DFT results

We ran r²SCAN on the (010) surface plane of Ge$_2$La$_3$Si (space group Pnma, No. 62) (remark: on (010), next to La and Si, at a higher saddle than the lowest, with the bond at 1.45 Å) and found that its r2SCAN transition-state energy for N$_2$ dissociation is -0.13 eV.
We ran r²SCAN on the (111) surface plane of B$_2$TaW (space group Pmmn, No. 59) (remark: on (111), next to Ta, at a higher saddle than the lowest, with the bond at 1.21 Å) and found that its r2SCAN transition-state energy for N$_2$ dissociation is 0.03 eV.